Simulation summary

Ca2Pt2Zn3 (C2/m, No. 12) by DFT-r2SCAN -> principal EFG component Vzz at the Pt site 24.6 ×10²¹ V/m², EFG asymmetry parameter η at the Pt site 0.58
SrRhPt2Ga4 (R-3m, No. 166) by DFT-r2SCAN -> principal EFG component Vzz at the Pt site 0.55 ×10²¹ V/m², EFG asymmetry parameter η at the Pt site 0.00